Computed values

Q: What does DFT (r2SCAN) give for hexagonal NiGa [No. 191]?
A: The phonon-limited resistivity at 300 K along the best direction is 2.88 μΩ cm, the ratio of the highest to the lowest resistivity by direction is 8.87, the phonon-limited resistivity at 77 K by Ziman's formula in r2SCAN is 0.99 μΩ cm, the rise of the phonon-limited resistivity with temperature at 300 K in r2SCAN is 0.37 % per K, the Drude lifetime of the electrons at 300 K in r2SCAN is 22.1 fs and the plasma energy in r2SCAN is 5.61 eV.

Task: estimate the DFT (PBEsol) result for rhombohedral ordered PaAs<sub>0.5</sub>P<sub>0.5</sub> [No. 166].
Answer: phonon-limited resistivity at 300 K along the best direction 11.66 μΩ cm, ratio of the highest to the lowest resistivity by direction 1.23, phonon-limited resistivity at 77 K by Ziman's formula 2.23 μΩ cm, rise of the phonon-limited resistivity with temperature at 300 K 0.36 % per K, Drude lifetime of the electrons at 300 K 54.3 fs and plasma energy in PBEsol 2.69 eV

Q: What does DFT (r2SCAN) give for tetragonal PdTl<sub>2</sub> [No. 140]?
A: The phonon-limited resistivity at 300 K along the best direction is 26.29 μΩ cm, the ratio of the highest to the lowest resistivity by direction is 1.66, the phonon-limited resistivity at 77 K by Ziman's formula in r2SCAN is 7.08 μΩ cm, the rise of the phonon-limited resistivity with temperature at 300 K in r2SCAN is 0.338 % per K, the Drude lifetime of the electrons at 300 K in r2SCAN is 6.2 fs and the plasma energy in r2SCAN is 5.10 eV.

Q: What does DFT (PBEsol) give for tetragonal Li<sub>2</sub>NiH<sub>4</sub> [No. 123]?
A: The phonon-limited resistivity at 300 K along the best direction is 2.39 μΩ cm, the Drude lifetime of the electrons at 300 K is 66.3 fs, the plasma energy in PBEsol is 3.63 eV, the phonon-limited resistivity at 77 K by Ziman's formula is 0.22 μΩ cm and the rise of the phonon-limited resistivity with temperature at 300 K is 0.61 % per K.

Q: What does DFT (PBEsol) give for B11 TiAu [P4/nmm]?
A: The phonon-limited resistivity at 300 K along the best direction is 12.45 μΩ cm, the ratio of the highest to the lowest resistivity by direction is 2.38, the phonon-limited resistivity at 77 K by Ziman's formula is 2.29 μΩ cm, the rise of the phonon-limited resistivity with temperature at 300 K is 0.371 % per K, the Drude lifetime of the electrons at 300 K is 19.7 fs and the plasma energy in PBEsol is 4.01 eV.

Q: What does DFT (PBEsol) give for orthorhombic IrGe [No. 62]?
A: The phonon-limited resistivity at 300 K along the best direction is 21.26 μΩ cm, the ratio of the highest to the lowest resistivity by direction is 4.22, the phonon-limited resistivity at 77 K by Ziman's formula is 7.81 μΩ cm, the rise of the phonon-limited resistivity with temperature at 300 K is 0.35 % per K, the Drude lifetime of the electrons at 300 K is 5.5 fs and the plasma energy in PBEsol is 4.86 eV.

Task: estimate the DFT (PBEsol) result for hexagonal YCuIn [No. 189].
Answer: phonon-limited resistivity at 300 K along the best direction 13.75 μΩ cm, ratio of the highest to the lowest resistivity by direction 3.46, phonon-limited resistivity at 77 K by Ziman's formula 5.00 μΩ cm, rise of the phonon-limited resistivity with temperature at 300 K 0.349 % per K, Drude lifetime of the electrons at 300 K 14.9 fs and plasma energy in PBEsol 3.55 eV

Q: What does DFT (r2SCAN) give for hexagonal Ti<sub>4</sub>GeSiN<sub>2</sub> [No. 187]?
A: The phonon-limited resistivity at 300 K along the best direction is 13.32 μΩ cm, the ratio of the highest to the lowest resistivity by direction is 3.63, the phonon-limited resistivity at 77 K by Ziman's formula in r2SCAN is 1.71 μΩ cm, the rise of the phonon-limited resistivity with temperature at 300 K in r2SCAN is 0.424 % per K, the Drude lifetime of the electrons at 300 K in r2SCAN is 11.1 fs and the plasma energy in r2SCAN is 5.02 eV.

Q: What does DFT (r2SCAN) give for trigonal Lu<sub>2</sub>PI<sub>2</sub> [No. 164]?
A: The phonon-limited resistivity at 300 K along the best direction is 23.01 μΩ cm, the ratio of the highest to the lowest resistivity by direction is 47.38, the phonon-limited resistivity at 77 K by Ziman's formula in r2SCAN is 6.38 μΩ cm, the rise of the phonon-limited resistivity with temperature at 300 K in r2SCAN is 0.36 % per K, the Drude lifetime of the electrons at 300 K in r2SCAN is 13.8 fs and the plasma energy in r2SCAN is 3.22 eV.

Task: estimate the DFT (PBEsol) result for tetragonal LaZn<sub>2</sub>Ga<sub>2</sub> [No. 139].
Answer: phonon-limited resistivity at 300 K along the best direction 12.94 μΩ cm, ratio of the highest to the lowest resistivity by direction 1.18, phonon-limited resistivity at 77 K by Ziman's formula 2.52 μΩ cm, Drude lifetime of the electrons at 300 K 13.9 fs, plasma energy in PBEsol 5.08 eV and resistivity at 300 K of a square wire 8 nm wide 31.6 μΩ cm

Q: What does DFT (r2SCAN) give for tetragonal LiLaBiSb [No. 129]?
A: The phonon-limited resistivity at 300 K along the best direction is 25.60 μΩ cm, the ratio of the highest to the lowest resistivity by direction is 28.01, the phonon-limited resistivity at 77 K by Ziman's formula in r2SCAN is 8.18 μΩ cm, the rise of the phonon-limited resistivity with temperature at 300 K in r2SCAN is 0.34 % per K, the Drude lifetime of the electrons at 300 K in r2SCAN is 10.5 fs and the plasma energy in r2SCAN is 3.52 eV.

Q: What does DFT (PBEsol) give for NaRh2As2 [I4/mmm]?
A: The phonon-limited resistivity at 300 K along the best direction is 36.21 μΩ cm, the ratio of the highest to the lowest resistivity by direction is 2.15, the phonon-limited resistivity at 77 K by Ziman's formula is 8.56 μΩ cm, the rise of the phonon-limited resistivity with temperature at 300 K is 0.35 % per K, the Drude lifetime of the electrons at 300 K is 8.7 fs and the plasma energy in PBEsol is 3.57 eV.

Q: What does DFT (PBEsol) give for rhombohedral NaHf<sub>3</sub>P<sub>4</sub> [No. 166]?
A: The phonon-limited resistivity at 300 K along the best direction is 52.42 μΩ cm, the ratio of the highest to the lowest resistivity by direction is 10.90, the phonon-limited resistivity at 77 K by Ziman's formula is 11.83 μΩ cm, the rise of the phonon-limited resistivity with temperature at 300 K is 0.37 % per K, the Drude lifetime of the electrons at 300 K is 8.5 fs and the plasma energy in PBEsol is 2.77 eV.

Task: estimate the DFT (PBEsol) result for trigonal K<sub>3</sub>H [No. 164].
Answer: phonon-limited resistivity at 300 K along the best direction 12.90 μΩ cm, ratio of the highest to the lowest resistivity by direction 22.92, phonon-limited resistivity at 77 K by Ziman's formula 2.13 μΩ cm, rise of the phonon-limited resistivity with temperature at 300 K 0.44 % per K, Drude lifetime of the electrons at 300 K 31.4 fs and plasma energy in PBEsol 2.87 eV

Q: What does DFT (r2SCAN) give for hexagonal YbCd<sub>2</sub> [No. 194]?
A: The phonon-limited resistivity at 300 K along the best direction is 16.83 μΩ cm, the ratio of the highest to the lowest resistivity by direction is 1.13, the phonon-limited resistivity at 77 K by Ziman's formula in r2SCAN is 3.81 μΩ cm, the rise of the phonon-limited resistivity with temperature at 300 K in r2SCAN is 0.342 % per K, the Drude lifetime of the electrons at 300 K in r2SCAN is 19.3 fs and the plasma energy in r2SCAN is 3.80 eV.

Q: What does DFT (PBEsol) give for W-phase YMgZn<sub>2</sub>?
A: The phonon-limited resistivity at 300 K along the best direction is 11.69 μΩ cm, the ratio of the highest to the lowest resistivity by direction is 1.00, the phonon-limited resistivity at 77 K by Ziman's formula is 2.06 μΩ cm, the rise of the phonon-limited resistivity with temperature at 300 K is 0.36 % per K, the Drude lifetime of the electrons at 300 K is 13.8 fs and the plasma energy in PBEsol is 5.51 eV.